{"compound": "rhombohedral Sr₂CaPd₂Pt₇", "space_group": "R-3m, no. 166", "method": "DFT-r2SCAN", "real part ε_1 of the complex permittivity for 633 nm light": -10, "imaginary relative permittivity (2nk) at 633 nm": 22}
{"compound": "rhombohedral GaSnBiTe", "space_group": "R3m, no. 160", "method": "r2SCAN+rVV10", "real part ε_1 of the complex permittivity for 633 nm light": 18, "imaginary relative permittivity (2nk) at 633 nm": 11}
{"compound": "tetragonal Hf₄MoIn₃", "space_group": "P4/mmm, no. 123", "method": "DFT-r2SCAN", "real part ε_1 of the complex permittivity for 633 nm light": 4.3, "imaginary relative permittivity (2nk) at 633 nm": 26}
{"compound": "TiAgIn2", "space_group": "P4/mmm", "method": "DFT-r2SCAN", "real part ε_1 of the complex permittivity for 633 nm light": 8.0, "imaginary relative permittivity (2nk) at 633 nm": 21}